DFT results

| Crystal | Symmetry | Case | Functional | Result |
|---|---|---|---|---|
| PtTe | No. 166 | Sb incorporated on the Te sublattice, 1 in 14 | rev-vdW-DF2 | density of states within about 0.4 eV of the Fermi level 0.469 states/eV per atom |
| TaW2 | Fmmm | (001) surface, 20.3 Å film | PBEsol | mean distance to the nearest neighbour 2.717 Å; distance between the film's outermost nuclei 17.92 Å; shortest distance between two atoms 2.702 Å |